InPdMg5 in #123; SG4; formation energy per atom -0.3 eV/atom
AlSiTe3 in #162; DFT (LDA); formation energy per atom -0.3 eV/atom
Sn2Sb2Se5 in #8; DFT (LDA); formation energy per atom -0.3 eV/atom [measured: Sn2Sb2Se5 (phase not stated): formation enthalpy = -338.6 kJ/mol, or -0.3899 eV/atom (298 K, EMF)]
AuSr2N in #166; PET-OMat-S (machine-learned potential); formation energy per atom -0.7 eV/atom
HgMgTe2 in #8; optB86b-vdW (remark: doubtful: it includes the strain energy of another functional's geometry); formation energy per atom -0.5 eV/atom
Al2InP2As in #119; MACE-MPA-0 (machine-learned potential); formation energy per atom -0.4 eV/atom
AuNiZr2 in #99; DFT-HSE06 (remark: doubtful: it includes the strain energy of another functional's geometry); formation energy per atom -0.4 eV/atom
Al2In3P4Sb in #44; PET-OMat-S (machine-learned potential); formation energy per atom -0.3 eV/atom
AlTi3Zr2 in #166; DFT-HSE06 (remark: doubtful: it includes the strain energy of another functional's geometry); formation energy per atom 0.0 eV/atom
GaB2P3 in #156; DFT-r2SCAN; formation energy per atom -0.3 eV/atom
ScHfP2 in P4/mmm; DFT (LDA); formation energy per atom -1.5 eV/atom
Nb2PtAu in I4/mmm; N12; formation energy per atom -0.3 eV/atom
PtTiO4 in #109; DFT (LDA) (remark: doubtful: it includes the strain energy of another functional's geometry); formation energy per atom -2.2 eV/atom
Cu4AlTa in #216; MACE-MPA-0 (machine-learned potential); formation energy per atom 0.0 eV/atom
Ga4SbAsBi2 in #82; DFT (LDA) (remark: doubtful: it includes the strain energy of another functional's geometry); formation energy per atom -0.1 eV/atom
Al9Y2La in #166; revTPSS (remark: doubtful: it includes the strain energy of another functional's geometry); formation energy per atom -0.4 eV/atom
Cu2RbCs3As2 in #6; DFT-PBEsol; formation energy per atom -0.3 eV/atom
Al2TeSe in C2; DFT-HSE06; formation energy per atom -0.3 eV/atom
WTaN2 in #36; PET-OMat-S (machine-learned potential); formation energy per atom -0.7 eV/atom
Cu6Rh3Ag in #6; DFT-PBEsol; formation energy per atom 0.1 eV/atom
Ru2W2V3Ta5 in #107; DFT-r2SCAN; formation energy per atom -0.2 eV/atom
Ba4Pt in Pm-3m; SG4; formation energy per atom -0.3 eV/atom
AgCsSiF6 in #149; DFT-r2SCAN; formation energy per atom -2.9 eV/atom
RhLiAgNaH6 in #156; DFT (LDA); formation energy per atom -0.3 eV/atom